Within r2SCAN meta-GGA, cubic NaCu2 (Fd-3m, no. 227) (in the unit cell of NaPt2) is found to have a DOS near EF (about ±0.2 eV) of 0.308 states/eV per atom, a Hill shear modulus of 23.18 GPa, a VRH Young's modulus of 55.75 GPa, a stiffness matrix element C11 of 59.25 GPa, a stiffness matrix element C12 of 17.25 GPa and a stiffness matrix element C44 of 24.76 GPa.